| Compound | Space group | Case | Theory | Result |
|---|---|---|---|---|
| CsBr2Cl | No. 62 | - | r2SCAN+rVV10 with independent particles and HSE06's gap | independent-particle electronic dielectric constant 3.87; constringence 11.6; polarization anisotropy of the absorption onset 0.28 eV; abs. coeff. (589 nm) 0.00 per μm |
| Rb2PtCl2F4 | I4/mmm | - | r2SCAN+rVV10 | calculated direct gap E_g^dir 2.15 eV |
| CrB-type VB | - | - | r²SCAN | spectral width of the hyperbolic region 0.00 eV; CIELAB chroma 5; L* value 75; color coordinate a* 5; b* 1; lowest principal plasma energy 3.49 eV |
| K2Au | No. 139 | wavelength: 633, thickness: 10 | PBE | lowest principal plasma energy 1.66 eV; spectral width of the transparent region above the lowest plasmon frequency 0.71 eV; spectral reflectance at 633 nm 29 %; −Re(ε)/Im(ε) at a wavelength of 633 nm 0.43; L* value 46; color coordinate a* 26 |